Formula; Symmetry; Theory; Result; observed
Ge7Pb3Si4; R3m; HSE06 hybrid DFT; calculated VBM–CBM gap 0.0 eV; -
GeSi9; I-4; PET-OMAD-S (machine-learned potential); "lowest optical-branch frequency at the BZ center (negative for an imaginary mode) 140.2 cm^-1; orientation-averaged phonon thermal conductivity at 300 K 37.84 W/m·K; lattice contribution to the thermal conductivity normal to the c axis at 300 K 38.37 W/m·K; lattice thermal conductivity parallel to c (300 K) 36.77 W/m·K; mean κ_lat of the monoisotopic crystal at T = 300 K 40.41 W/m·K"; Si0.9Ge0.1 (alloy, Fd-3m): thermal conductivity 10 W/(m K) (323 K, approximate value, thin film)